{"formula": "orthorhombic Y2Re4SiGeC2", "sg": "Amm2, orthorhombic", "xc": "revPBE", "remark": "doubtful: the cell and its end members may not have kept one structure", "formation energy referenced to the Cmcm phases of YRe2SiC and YRe2GeC [meV/atom]": -1.882}